Computed values

## amorphous-phase InGaZnO4, In atom (neighbours O at 2.11, 2.12, 2.19, 2.19 and 2.30 Å; nearest metal Zn at 3.09 Å; 4.18 Å from the defect) at an O vacancy with one H 2.7 Å away (charge 0; as H on metal; the missing O was bonded to 1 In, 1 Ga and 1 Zn; the metals nearest to the vacant site are In at 2.0 Å, Zn at 2.1 Å, Zn at 2.3 Å, Zn at 3.1 Å and In at 3.2 Å)
r²SCAN results
remark: a learned potential made the glass; the structure isn't a minimum in HSE06; it may ionize in a larger cell; this form is never the stable one in HSE06
s contribution to the local spin moment in the PAW sphere: 0.005 electrons
p-projected spin density integrated over the atomic PAW sphere: 0.001 electrons
n_d↑ − n_d↓ in the atom's PAW sphere: 0.000 electrons

## Si monovacancy near the interface between HfO2 and Si(001), 3.1 Å beneath the top (001) surface of Si in contact with HfO2, interface 1
HISS results
remark: one site in one model; shallow levels aren't counted; includes a wider rearrangement of the stack; the carrier is trapped on other atoms nearby; its rebonding leaves an atom further out short of a bond
charge state of lowest formation energy with E_F at the silicon valence band edge: 2 e
charge state of lowest formation energy at the Si conduction band minimum: -2 e

## ZrSiO4 (I41/amd), hydrogen–yttrium defect pair (H_i–Y_Zr), charge 0, C1 symmetry, atom: the defect's H, with 1 O as neighbours
r²SCAN results
remark: the structure may be metastable in r2SCAN
largest eigenvalue of the on-site force-constant matrix (all other atoms held fixed): 36.3 eV/Å²
middle eigenvalue of the on-site force-constant matrix with all other atoms held fixed: 5.43 eV/Å²
on-site force constant along the softest direction (all other atoms fixed): 2.01 eV/Å²
harmonic zero-point energy difference (H minus D): 90 meV

## hydrogen-terminated germanium (111) with one Ge-H bond per top-layer atom, etch step (*Ge)GeH2(OH) + HF(g) → *GeH + GeH2F(OH)(g) (HF breaking the last Ge-Ge back bond), cell area 1.25 nm²
transition-state theory on HSE06-D3(BJ)//r2SCAN+rVV10 results
remark: r2SCAN+rVV10 missed its lab check on barriers
log10(r/s⁻¹) for barrier crossing per vacant site from the gas at 1 Torr and 25 °C: -23.6
log10(r/s⁻¹) for barrier crossing per vacant site from the gas at 1 Torr and 250 °C: -12.3
log10(r/s⁻¹) for barrier crossing per vacant site from the gas at 1 Torr and 600 °C: -6.1
log10 of the elementary-step rate constant in s⁻¹ from the adsorbed state at T = 25 °C: -21.9
log10 of the elementary-step rate constant in s⁻¹ from the adsorbed state at T = 250 °C: -7.2
log10 of the elementary-step rate constant in s⁻¹ from the adsorbed state at T = 600 °C: 0.6

## first transition state in the aqueous cleavage of the In-O bond of In(OH)2(H2O)-OIn(OH)2(H2O) (a cluster model of In2O3) by oxalic acid, 3 further explicit waters, etchant at 1 mol/L, a path on which the metal first binds the new group; at this point: In-O forms
B3LYP-D4/C-PCM results
abs(ν_imag): 57 cm⁻¹
bond-forming In–O distance: 2.678 Å
entering group–reaction centre–leaving group angle: 66 degrees

## vitreous Zr2Al2O7, reaction Zr-O + H2 → Zr-H + H-O of one molecule with one Zr-O bond, for one 2.17 Å bond chosen as representative, with 7 O around the Zr under attack and 1 Al plus 2 Zr around the leaving O, at 97° and 107° to the bond
r2SCAN on r2SCAN+rVV10 geometries results
remark: the same calculation in r2SCAN+rVV10 missed its lab check on reaction energies; a learned potential made the glass; other bonds change too; the search is unsure in glasses with a metal; the attacked bond doesn't fully break
E(product) − E(empty glass) − E(free molecule): 1.92 eV

## amorphous SiO2 on β-Ga2O3(001), O atom (bonded to 3 Ga at 1.84 to 1.96 Å; 5.1 Å into the β-Ga2O3 from the interface) in a stack
HSE06 ΔSCF results
remark: atoms' shifts narrowly missed their lab check; one small model of the interface
O 1s CLS vs. the average BE in the β-Ga2O3 interior: 0.00 eV

## substitutional Al on an Hf site near the amorphous HfO2/amorphous InGaZn4O7 interface, 1.0 Å from interface 1 in a-HfO2, coordinated by 5 O
HISS results
remark: one site in one model; involves a charge at which the stack's own anions bond to each other; not converged with the cell's size; the same calculation in HSE06 missed its lab check
U_eff = E(q+1) + E(q−1) − 2E(q) at q = 0: -0.79 eV

## amorphous In-Ga-Zn-O (In:Ga:Zn = 10:1:1), In atom (with a share of the trapped electrons; neighbours O at 2.09, 2.10, 2.10 and 2.32 Å; nearest metal In at 3.02 Å; 2.13 Å from the defect) at an O vacancy holding one H (charge -1; as H on metal; the missing O was bonded to 2 In and 1 Ga; nearest metals In at 1.6 Å, In at 2.1 Å, Ga at 2.4 Å, Zn at 3.6 Å and In at 3.9 Å)
LAK ΔSCF on r2SCAN geometries results
remark: not checked against measurements; a learned potential made the glass; it may ionize in a larger cell; metals trap two of the electrons, and in HSE06 such forms are almost never as stable as charge +1; without the cell's charged background, about 0.2 eV higher per unit of positive charge
In 3d core-level binding energy shift relative to the In average in the defect-free film: -0.36 eV

## palladium silicide (Pd2Si) (P-62m), V_Pd–He complex, lowest-energy Pd site, He coordinated by 5 Si and 12 Pd
r2SCAN+rVV10 on rescaled r2SCAN geometries results
remark: not checked against measurements
interstitial He–vacancy binding energy without zero-point correction (positive = attractive): 1.53 eV
vacancy trap binding energy for the helium interstitial (attraction positive, r2SCAN ZPVE included): 1.53 eV

## the gas-phase dissociative electron attachment e⁻ + ScH(iPr)2 → Sc(iPr)2 + H⁻
PBE0-D3(BJ)//ωB97X-D3(BJ) results
remark: not checked against measurements
thermochemical threshold at 0 K: 2.56 eV

## protonolysis reaction RuF5(g) + H2O2(g) → Ru(OOH)F4(g) + HF(g)
ωB97M-V//ωB97X-D3(BJ) results
remark: this method missed its lab check on transition metals' reaction enthalpies
ΔH_r(T = 298 K): -57.1 kJ mol⁻¹
Δ_rG(100 °C, 1 bar): -54.1 kJ mol⁻¹
Δ_rG(200 °C, 1 bar): -53.4 kJ mol⁻¹
Δ_rG(300 °C, 1 bar): -52.8 kJ mol⁻¹
Δ_rG(400 °C, 1 bar): -52.4 kJ mol⁻¹

## surface step CHCCHCHCHCCH* + O* → CHCCHCHCHCC* + OH* on the (100) face of rhodium
rev-vdW-DF2 results
remark: this method missed its lab check
E_a relative to separately adsorbed reactants: 1.34 eV

## H-covered AlN(0001), reaction InCH3(g) + H* → InH(CH3)* (insertion in a surface bond) at a surface Al atom, H on three top atoms in four, 1.00 nm² cell
RPBE//r2SCAN+rVV10 results
remark: not checked against measurements; a lower path may exist; other bonds change too
barrier for the reverse reaction: 1.36 eV

## protonolysis reaction TiH2Br2(g) + H2(g) → TiH3Br(g) + HBr(g)
CCSD(T)//ωB97X-D3(BJ) results
remark: the same calculation in ωB97M-V missed its lab check on transition metals' reaction enthalpies
ΔH_r(T = 298 K): 206.0 kJ mol⁻¹

## bare Ir(111) surface, band of the Hf-Cl stretch of Cl bonded to Hf and Ir (one mode per cell) at the reacting site after the step HfCl4 → HfCl3* + Cl*, 1.0 nm² surface cell
r2SCAN+rVV10 results
remark: such values missed their lab check in r2SCAN+rVV10; the product may have lower forms
harmonic wavenumber: 318 cm⁻¹